Calculated properties

Calculations on tetragonal Ru8Cu (I4/mmm, No. 139) with HSE12 yield a near-Fermi-level density of states (DOS, window half-width ≈ 0.2 eV) of 0.556 states/eV per atom.